Computed values

Q: What does r²SCAN+rVV10 give for the band of the Si-O stretch of O bonded to Hf and Si (mixed with the Hf-O stretch of O bonded to Hf and Si; one mode per cell) at the reacting site after the step O-HfCl3* + H2 → O-HfHCl2* + HCl (earlier: HfCl4 binds at O-H and loses Cl as HCl) on α-cristobalite SiO2(101) with a single-silanol density of 4.9 nm⁻² (cell area 1.6 nm²) (remark: the product may have lower forms)?
A: The d_avg of the bonds involved in the stretching mode is 1.617 angstrom, the Cartesian interatomic force constant along the bond is 24.3 eV/Å² and the contribution of the assigned motion to the band is 54 %.